DFT results

With detailed balance with unit sticking on RPBE//rev-vdW-DF2, we obtain for BHCl$_{2}$ adsorbed on the Mo(110) surface (remark: the same calculation in rev-vdW-DF2 missed its lab check on binding energies) a lg(k$_{des}$/s⁻¹) at T = 200 °C of 2.5, a lg(k$_{des}$/s⁻¹) at T = 300 °C of 5.0 and a lg(k$_{des}$/s⁻¹) at T = 400 °C of 6.7.
Calculations on CH$_{3}$ adsorbed on the Ru(10-15) surface with detailed balance with unit sticking on rev-vdW-DF2 (remark: this method missed its lab check on binding energies) yield a lg(k$_{des}$/s⁻¹) at T = 200 °C of -10.9, a lg(k$_{des}$/s⁻¹) at T = 300 °C of -6.2 and a lg(k$_{des}$/s⁻¹) at T = 400 °C of -3.0.
With detailed balance with unit sticking on r2SCAN+rVV10//rev-vdW-DF2, we obtain for cyclo[CH2CH2CH2CH2CHCH] adsorbed on Si-terminated tetragonal MoSi2(112) (remark: the same calculation in rev-vdW-DF2 missed its lab check on binding energies) a lg(k$_{des}$/s⁻¹) at T = 200 °C of 3.2, a lg(k$_{des}$/s⁻¹) at T = 300 °C of 5.8 and a lg(k$_{des}$/s⁻¹) at T = 400 °C of 7.5.
Calculations on SiF$_{2}$ adspecies on the Si-terminated (011) surface of IrSi (cell axes b < a < c) with detailed balance with unit sticking on optB88-vdW//rev-vdW-DF2 (remark: the same calculation in rev-vdW-DF2 missed its lab check on binding energies) yield a lg(k$_{des}$/s⁻¹) at T = 200 °C of -11.1, a lg(k$_{des}$/s⁻¹) at T = 300 °C of -6.3 and a lg(k$_{des}$/s⁻¹) at T = 400 °C of -2.8.
Calculations on cyclo[CH2CH2CH2CH2CHCH] adsorbed on Ir(211) with detailed balance with unit sticking on optB88-vdW//rev-vdW-DF2 (remark: the same calculation in rev-vdW-DF2 missed its lab check on binding energies) yield a lg(k$_{des}$/s⁻¹) at T = 200 °C of -4.2, a lg(k$_{des}$/s⁻¹) at T = 300 °C of -0.4 and a lg(k$_{des}$/s⁻¹) at T = 400 °C of 2.1.
Calculations on H2O adsorbed on Rh(111) with detailed balance with unit sticking on rev-vdW-DF2 (remark: this method missed its lab check on binding energies) yield a lg(k$_{des}$/s⁻¹) at T = 200 °C of 10.1, a lg(k$_{des}$/s⁻¹) at T = 300 °C of 10.8 and a lg(k$_{des}$/s⁻¹) at T = 400 °C of 11.3.
With detailed balance with unit sticking on optB88-vdW//rev-vdW-DF2, we obtain for CH$_{3}$I on the Si-terminated C49-TiSi$_{2}$(021) surface (a < c < b) (remark: the same calculation in rev-vdW-DF2 missed its lab check on binding energies) a lg(k$_{des}$/s⁻¹) at T = 200 °C of 9.9, a lg(k$_{des}$/s⁻¹) at T = 300 °C of 10.7 and a lg(k$_{des}$/s⁻¹) at T = 400 °C of 11.3.